Calculated properties

formula  symmetry  system  theory  remark  result
MgLa2SiO6  R-3  -  DSH  -  calculated widest gap near the Fermi level 6.522 eV; calculated gap between filled and empty levels 6.522 eV
triclinic Al4 Ga4 S1 Se1 Te10  #1  -  PET-OMAD-S (machine-learned potential)  -  shear modulus (Hill average) 17.80 GPa; Young's modulus (Hill average) 43.66 GPa; highest zone-centre vibration of the computed cell 378.7 cm⁻¹; energy of mixing from Al2Ga2STe5 and Al2Ga2SeTe5 in the Cm structure -0.325 meV/atom; Poisson's ratio (Hill average) 0.226; longitudinal speed of sound in a polycrystal 3.170 km/s
TiTe2  P63mc  Bi substituting for Te (site 1 of 2), 1 in 16  HSE06+D3(BJ)  -  density of states within about 0.4 eV of the Fermi level 0.313 states/eV per atom
trigonal Ge2 K2 O7 Pb2  #147  Cs incorporated on the K sublattice, 1 in 6  r2SCAN meta-GGA  -  lattice constant a 5.822 Å; lattice constant c 7.983 Å; mean distance from the doped site to its 6 nearest neighbours 3.082 Å; change in volume per atom 2.167 %
monoclinic sodium cadmium germanide (Na$_6$CdGe$_2$)  #12  neutral Na antisite on the Cd site, 36-atom cell  HSE06 hybrid DFT  doubtful  density of states within about 0.4 eV of the Fermi level 0.218 states/eV per atom
monoclinic rubidium titanium selenide (RbTi$_5$Se$_8$)  #12  neutral interstitial Ti, 28-atom cell, from the pure elements  MACE-MPA-0 (machine-learned potential)  -  formation energy -0.05 eV
BaSrPt2Al12  I4/mmm  -  PET-MAD-S 1.6 (machine-learned potential)  -  volume 20.3 Å³/atom
ZrPtSe2Te2  P3m1  As substituting for Se (next to 3 Zr), 1 in 8  TM  -  density of states within about 0.4 eV of the Fermi level 0.214 states/eV per atom
tetragonal nickel indium oxide (Ni$_2$InO$_4$)  #141  Cu incorporated on the Ni sublattice, 1 in 8  DFT (PBEsol)  doubtful  density of states within about 0.4 eV of the Fermi level 0.457 states/eV per atom; spin polarisation near the Fermi level 76.40 %; net spin moment of the cell 8.985 μB; largest spin moment on one atom 1.171 μB
orthorhombic cesium silver vanadium sulfide (Cs$_2$AgVS$_4$)  #70  -  N12  -  calculated band gap 1.39 eV
Hf4InGaN2  P-6m2  (11-20) surface, 4.8 Å film  r2SCAN meta-GGA  -  mean distance to the nearest neighbour 2.305 Å; distance between the film's outermost nuclei 3.246 Å; shortest distance between two atoms 2.064 Å
OsTlO3  R-3  (11-20) surface, 8.2 Å film  r2SCAN meta-GGA  doubtful: the gap is so narrow that the bands may be crossed or inverted  calculated smallest direct gap 0.137 eV
monoclinic As4 Ga4 In1 N1  #8  -  PET-OMAD-S (machine-learned potential)  -  shear modulus (Hill average) 39.22 GPa; Young's modulus (Hill average) 99.49 GPa; Poisson's ratio (Hill average) 0.268; Vickers hardness (empirical estimate) 5.923 GPa; longitudinal speed of sound in a polycrystal 4.683 km/s; transverse speed of sound in a polycrystal 2.635 km/s
NaH  Fm-3m  (001) surface, 14.3 Å film  DFT (PBEsol)  -  ionization energy 4.15 eV
orthorhombic As2 B3 In1 P2  #38  neutral P antisite on the As site, 72-atom cell, from the pure elements  r2SCAN+D3(BJ)-ATM+SOC  doubtful: it includes the strain energy of another functional's geometry  formation energy -0.47 eV
Ba6SnGeO2  Fm-3m  -  MACE-MPA-0 (machine-learned potential)  -  formation energy -1.38 eV/atom
PtS2  Pbca  sheet, 4 layers  sX-LDA  -  electron affinity 4.09 eV
Ta2AuAl  -  (110) film, about 8 Å thick, with Ga for the outermost Al  HSE06 hybrid DFT  -  density of states within about 0.2 eV of the Fermi level 0.497 states/eV per atom
wolframite-type MgMoO4  P2/c  (001) surface, 9.8 Å film  HISS  -  ionization energy 9.74 eV
monoclinic intermetallic Pt$_{10}$CuAg  #8  -  r2SCAN meta-GGA  -  density 19.23 g/cm³; mean distance to the nearest neighbour 2.714 Å; lattice constant a 5.455 Å; lattice constant b 9.346 Å; lattice constant c 7.319 Å; β of the conventional cell 100.8 °
orthorhombic intermetallic EuIrSn$_2$(001) slab  #63  7.5 Å film  DFT (PBEsol)  -  surface energy 1.11 J/m2
monoclinic As3 Ga5 In2 P4  #8  neutral P vacancy defect (site 3 of 4), 28-atom cell  vdW-DF3-opt1  -  calculated gap between filled and empty levels 0.000 eV
L12 TiPt$_3$  #221  Sn incorporated on the Ti sublattice, 12.5% Sn  MVS  -  density of states within about 0.4 eV of the Fermi level 0.644 states/eV per atom
trigonal intermetallic Sc$_3$Zn$_2$Ga  #164  Zr incorporated on the Sc sublattice (8-fold site), 1 in 18  DFT (PBEsol)  -  density of states within about 0.4 eV of the Fermi level 0.720 states/eV per atom